crystal; space group; case; theory; E_f [eV atom⁻¹]
cubic Pb₂GaTaO₆; #225; ISPIN = 1; r2SCAN; -2.1
hexagonal UTaN₂; #194; -; r2SCAN; -1.2
hexagonal Li₃TaS₄; #186; -; r2SCAN; -1.4
hexagonal Ba₄Al₅Si₃; #187; -; r2SCAN; -0.4